Compound & Space group & System & Functional & Remark & Result \\
\hline
Ir$_2$Ni$_6$GeSi$_7$ & Pm, No. 6 & (001) plane strained biaxially by +1% & SevenNet-l3i5 (machine-learned potential) & - & E$_{strained}$ − E$_{unstrained}$ 1.561 meV per atom; average in-plane normal stress (+ tensile, − compressive) 1.892 GPa \\
hafnium zirconium nitride Hf$_3$ZrN$_4$ & C2/m, No. 12 & uniaxial strain ∥ [001]: -2% & PBEsol & - & V/N 11.3 Å^3/atom \\
MgCdZn2O4 & Amm2 & +1.5% uniaxial strain along [010] & PBE & doubtful & static k value 9.8 \\
Ca$_6$BiSbN$_2$ & Fm$\bar{3}$m, No. 225 & - & PBEsol & - & lowest Γ-point phonon frequency excluding acoustic modes (imaginary reported as negative) 84.10 cm^-1 \\
magnesium zinc tin oxide MgZnSn$_2$O$_6$ & R3, No. 146 & (0001) plane strained biaxially by +2.4% & rigid-ion Morse (force field) & - & V/N 11.7 Å^3/atom \\
SbAgSn$_2$Al$_2$ & P$\bar{6}$m2, No. 187 & at a pressure of 1.5 GPa & LAK & - & calculated band-gap energy 0.00 eV \\
Sn$_6$PAs$_3$ & R$\bar{3}$m, No. 166 & - & r2SCAN & - & V/N 30.1 Å^3/atom \\
Al$_6$P$_5$As & C222, No. 21 & - & GFN1-xTB (tight binding) & - & Voigt–Reuss–Hill shear modulus 36.25 GPa; Hill Young's modulus E$_H$ 92.66 GPa \\